Computed values

ordered Sn0.5Si0.5O2 (space group P2_1/c, monoclinic), (001) biaxial strain, ε = +1.2%
functional: rigid-ion Morse (force field)
atomic volume: 10 A^3/atom